Simulation summary

| compound | symmetry | case | method | remark | surface energy [J/m2] |
|---|---|---|---|---|---|
| Ge₂Pd₂U | I4/mmm, #139 | (100) surface plane, film thickness 4.1 Å | DFT-PBEsol | not the ground state | 1.50 |
| BaCu₂Mg | P6₃/mmc, #194 | (10-10) surface plane, film thickness 7.8 Å | PET-MAD-S 1.6 (machine-learned potential) | - | 0.96 |
| HfSiTi | Pnma, #62 | (010) surface plane, film thickness 7.3 Å | r²SCAN+SOC | doubtful: it includes the strain energy of another functional's geometry | 2.30 |
| Cu₂GaGeLa | P4/nmm, #129 | (100) surface plane, film thickness 6.3 Å | DFT-PBEsol | - | 1.44 |